{"compound": "Au₄Si", "space_group": "I4̄2m", "system": "-4.5% uniaxial strain along [110], other dimensions held", "method": "PBEsol", "remark": "without LO-TO splitting", "maximum zone-center phonon frequency (no LO-TO splitting) [cm^-1]": 363}
{"compound": "ordered AlAs₀.₅Sb₀.₅", "space_group": "R3m", "system": "-1% uniaxial strain along [11-20]", "method": "r2SCAN", "unit-cell edge length a [Å]": 4.191, "unit cell dimension c [Å]": 20.63, "ρ [g/cm³]": 4.004, "average nearest-neighbour interatomic distance [Å]": 2.514, "shortest As–neighbor distance in the first coordination shell [Å]": 2.463, "longest center-to-vertex distance in the As coordination polyhedron [Å]": 2.532}